Computed values

According to DFT-HSE06, a carbon interstitial (C_{i}) in 4H-SiC (4H polytype, charge 0, spin 1, about Cs symmetry, nucleus: Si with 4 C at 1.78 to 1.88 Å, 2.56 Å from the atom with the most spin) (remark: the isotropic part lacks core polarization) has a principal ²⁹Si hyperfine value (smallest in size) of -41.2 MHz, a principal ²⁹Si hyperfine value (middle in size) of -44.0 MHz and a principal ²⁹Si hyperfine value (largest in size) of -53.0 MHz.